## trigonal AgAsSe in P-3m1
PET-MAD-S 1.6 (machine-learned potential) results
lowest Γ-point phonon frequency excluding acoustic modes (imaginary reported as negative): 31.73 cm⁻¹

## monoclinic ordered Al$_{0.5}$In$_{1.5}$SSe$_2$ in Cm
HSE06 results
lowest Γ-point phonon frequency excluding acoustic modes (imaginary reported as negative): 40.99 cm⁻¹

## α-platinic oxide in P-3m1
r2SCAN+D3(BJ) results
lowest Γ-point phonon frequency excluding acoustic modes (imaginary reported as negative): 523.2 cm⁻¹

## BaYSe2F in P4/mmm, -1% biaxial strain in the (001) plane
r²SCAN results
lowest Γ-point phonon frequency excluding acoustic modes (imaginary reported as negative): 47.03 cm⁻¹
one-third of the trace of the high-frequency dielectric tensor: 5.061
polarization-averaged long-wavelength refractive index: 2.250
birefringence Δn (n$_e$ − n$_o$): -0.319

## monoclinic F$_2$OSn$_2$ in C2/m
rVV10 results
lowest Γ-point phonon frequency excluding acoustic modes (imaginary reported as negative): 48.99 cm⁻¹

## Al3As2Sb in Pmn21
PET-MAD-S 1.6 (machine-learned potential) results
lowest Γ-point phonon frequency excluding acoustic modes (imaginary reported as negative): 56.37 cm⁻¹
isotropic average of the lattice thermal conductivity tensor at 300 K: 30.34 W m⁻¹ K⁻¹
direction-averaged lattice contribution to the thermal conductivity at 300 K with every element isotopically pure: 30.71 W m⁻¹ K⁻¹

## B2 CoGa, (111)-plane biaxial strain: +3%
PBEsol results
lowest Γ-point phonon frequency excluding acoustic modes (imaginary reported as negative): 200.3 cm⁻¹

## orthorhombic Ag$_5$Cu in Pmmm
PBEsol results
lowest Γ-point phonon frequency excluding acoustic modes (imaginary reported as negative): 49.83 cm⁻¹